First-principles data

r2SCAN+rVV10 gives Th3Bi2O7Te2 (P-3m1, trigonal) a volumetric mass density of 9.29 g cm⁻³, a decomposition energy ΔEd (compound minus competing phases) of 53 meV per atom and an E_coh of 6.41 eV atom⁻¹.